According to PBEsol, monoclinic Pt₄CoCu₅ [C2/m, monoclinic] has a calculated energy band gap of 0.00 eV. According to HSE06, trigonal InAl₅PSb₅ [P3m1, trigonal] has a calculated energy band gap of 0.40 eV. According to LDA, tetragonal IrPd [I4₁/amd, tetragonal] has a calculated energy band gap of 0.00 eV. At the HSE06 level, tetragonal NiPO₄ (nickel(III) phosphate) [I4₁md, tetragonal] shows a calculated energy band gap of 2.02 eV. At the GW (G0W0@HSE06) level, tetragonal CBr₄ (tetrabromomethane) [I4̄2m, tetragonal] shows a calculated energy band gap of 6.31 eV. At the PBEsol level, trigonal Nb₂MoO₆ [P3̄1m, trigonal] (ordering with P3̄1m symmetry, 67% of pairs unlike) shows a calculated energy band gap of 0.00 eV. At the PBEsol level, tetragonal UGeSe [I4/mmm, tetragonal] shows a calculated energy band gap of 0.00 eV. At the r²SCAN level, tetragonal Rh₄Ru₅ [I4/mmm, tetragonal] (in the unit cell of Rh₄Ni₅) shows a calculated energy band gap of 0.00 eV. According to HLE17, monoclinic K₂CN₂ (dipotassium cyanamide) [C2/m, monoclinic] has a calculated energy band gap of 4.56 eV. According to PBEsol, rhombohedral CsPtF₆ [R3̄m, rhombohedral] (uniaxial [11̄00] strain of -1%) has a calculated energy band gap of 0.00 eV. According to r2SCAN+rVV10, FeAu [P4/mmm] has a calculated energy band gap of 0.00 eV. According to HSE06, trigonal AlB₂N₃ [P3̄m1, trigonal] has a calculated energy band gap of 1.39 eV. At the LAK level, tetragonal WRh₂Al₃ [P4/mmm, tetragonal] shows a calculated energy band gap of 0.00 eV. According to LDA, tetragonal WGeO₄ [P4/mmm, tetragonal] (pressurized to 12 GPa) has a calculated energy band gap of 0.00 eV. According to HSE06, orthorhombic Mg₂CdSnO₄ [Imm2, orthorhombic] has a calculated energy band gap of 1.59 eV. At the MGGAC level, Sr2NaO2I [R-3m] (on the lattice of Sr2AgO2I) shows a calculated energy band gap of 2.34 eV.